Crystal	Method	Remark	Result
the gas-phase ligand exchange TiH2I2 + BH3 → TiH3I + BH2I	collision-limit rate theory on PW6B95-D3(BJ)//ωB97X-D3(BJ)	not checked against measurements; no saddle was found, and the real rate may be far lower; the pair may be trapped as a complex	common logarithm of an upper bound on the second-order rate coefficient in cm³ molecule⁻¹ s⁻¹ at 100 °C in the infinite-pressure limit -26.3; common logarithm of an upper bound on the second-order rate coefficient in cm³ molecule⁻¹ s⁻¹ at 200 °C in the infinite-pressure limit -22.5; common logarithm of an upper bound on the second-order rate coefficient in cm³ molecule⁻¹ s⁻¹ at 300 °C in the infinite-pressure limit -20.0; common logarithm of an upper bound on the second-order rate coefficient in cm³ molecule⁻¹ s⁻¹ at 400 °C in the infinite-pressure limit -18.3
insertion channel of the gas-phase GeH2 + WCl5 reaction leading to W(GeH2Cl)Cl4	collision theory for hard spheres 5 Å across	not checked against measurements; no saddle was found, and the real rate may be far lower; may be far slower at low pressure	common logarithm of an upper bound on the second-order rate coefficient in cm³ molecule⁻¹ s⁻¹ at 100 °C in the infinite-pressure limit -9.6; common logarithm of an upper bound on the second-order rate coefficient in cm³ molecule⁻¹ s⁻¹ at 200 °C in the infinite-pressure limit -9.5; common logarithm of an upper bound on the second-order rate coefficient in cm³ molecule⁻¹ s⁻¹ at 300 °C in the infinite-pressure limit -9.5; common logarithm of an upper bound on the second-order rate coefficient in cm³ molecule⁻¹ s⁻¹ at 400 °C in the infinite-pressure limit -9.4
gas-phase ligand-exchange reaction ScHBr2 + BH3 → ScH2Br + BH2Br	collision-limit rate theory on PBE0-D3(BJ)//ωB97X-D3(BJ)	not checked against measurements; no saddle was found, and the real rate may be far lower; the pair may be trapped as a complex	common logarithm of an upper bound on the second-order rate coefficient in cm³ molecule⁻¹ s⁻¹ at 100 °C in the infinite-pressure limit -28.0; common logarithm of an upper bound on the second-order rate coefficient in cm³ molecule⁻¹ s⁻¹ at 200 °C in the infinite-pressure limit -23.8; common logarithm of an upper bound on the second-order rate coefficient in cm³ molecule⁻¹ s⁻¹ at 300 °C in the infinite-pressure limit -21.1; common logarithm of an upper bound on the second-order rate coefficient in cm³ molecule⁻¹ s⁻¹ at 400 °C in the infinite-pressure limit -19.2
gas-phase ligand exchange Ni(CH2CHCH2)Cp + Ga(CH3)3 → Ni(CH3)Cp + Ga(CH2CHCH2)(CH3)2	collision-limit rate theory on r²SCAN-D4//ωB97X-D3(BJ)	not checked against measurements; no saddle was found, and the real rate may be far lower; part of the path wasn't followed, so the barrier may be higher; one step's saddle wasn't found in DFT; needs a change of spin, so may be far slower	upper-bound log10 k_inf (singlet pathway, T = 100 °C, k_inf in cm3 molecule-1 s-1) -27.5; upper-bound log10 k_inf (singlet pathway, T = 200 °C, k_inf in cm3 molecule-1 s-1) -23.1; upper-bound log10 k_inf (singlet pathway, T = 300 °C, k_inf in cm3 molecule-1 s-1) -20.3; upper-bound log10 k_inf (singlet pathway, T = 400 °C, k_inf in cm3 molecule-1 s-1) -18.3
silyl-transfer reaction YCl3 + SiHCl3 → Y(SiCl3)Cl2 + HCl in the gas phase	collision-limit rate theory on PW6B95-D3(BJ)//ωB97X-D3(BJ)	not checked against measurements; no saddle was found, and the real rate may be far lower; a species has a lower isomer; an atom bridges the metal and another atom in the product	common logarithm of an upper bound on the second-order rate coefficient in cm³ molecule⁻¹ s⁻¹ at 100 °C in the infinite-pressure limit -29.6; common logarithm of an upper bound on the second-order rate coefficient in cm³ molecule⁻¹ s⁻¹ at 200 °C in the infinite-pressure limit -25.5; common logarithm of an upper bound on the second-order rate coefficient in cm³ molecule⁻¹ s⁻¹ at 300 °C in the infinite-pressure limit -22.8; common logarithm of an upper bound on the second-order rate coefficient in cm³ molecule⁻¹ s⁻¹ at 400 °C in the infinite-pressure limit -20.8
gas-phase ligand-exchange reaction Al(C2H5)Cl2 + Zn(C2H5)2 → Al(C2H5)2Cl + Zn(C2H5)Cl	collision-limit rate theory on r²SCAN-D4//ωB97X-D3(BJ)	not checked against measurements; no saddle was found, and the real rate may be far lower	common logarithm of an upper bound on the second-order rate coefficient in cm³ molecule⁻¹ s⁻¹ at 100 °C in the infinite-pressure limit -9.9; common logarithm of an upper bound on the second-order rate coefficient in cm³ molecule⁻¹ s⁻¹ at 200 °C in the infinite-pressure limit -10.0; common logarithm of an upper bound on the second-order rate coefficient in cm³ molecule⁻¹ s⁻¹ at 300 °C in the infinite-pressure limit -10.0; common logarithm of an upper bound on the second-order rate coefficient in cm³ molecule⁻¹ s⁻¹ at 400 °C in the infinite-pressure limit -9.9
gas-phase conversion of Ti(NH2)3Br to Ti(NH2)4 via protonolysis by NH3 with release of HBr	collision-limit rate theory on PW6B95-D3(BJ)//ωB97X-D3(BJ)	the same calculation in ωB97M-V missed its lab check on rates; no saddle was found, and the real rate may be far lower	common logarithm of an upper bound on the second-order rate coefficient in cm³ molecule⁻¹ s⁻¹ at 100 °C in the infinite-pressure limit -24.1; common logarithm of an upper bound on the second-order rate coefficient in cm³ molecule⁻¹ s⁻¹ at 200 °C in the infinite-pressure limit -20.9; common logarithm of an upper bound on the second-order rate coefficient in cm³ molecule⁻¹ s⁻¹ at 300 °C in the infinite-pressure limit -18.7; common logarithm of an upper bound on the second-order rate coefficient in cm³ molecule⁻¹ s⁻¹ at 400 °C in the infinite-pressure limit -17.2
gas-phase conversion of Al(NH2)2F to Al(NH2)3 via protonolysis by NH3 with release of HF	collision-limit rate theory on CCSD(T)//ωB97X-D3(BJ)	the same calculation in ωB97M-V missed its lab check on rates; no saddle was found, and the real rate may be far lower	common logarithm of an upper bound on the second-order rate coefficient in cm³ molecule⁻¹ s⁻¹ at 100 °C in the infinite-pressure limit -24.0; common logarithm of an upper bound on the second-order rate coefficient in cm³ molecule⁻¹ s⁻¹ at 200 °C in the infinite-pressure limit -20.9; common logarithm of an upper bound on the second-order rate coefficient in cm³ molecule⁻¹ s⁻¹ at 300 °C in the infinite-pressure limit -18.8; common logarithm of an upper bound on the second-order rate coefficient in cm³ molecule⁻¹ s⁻¹ at 400 °C in the infinite-pressure limit -17.4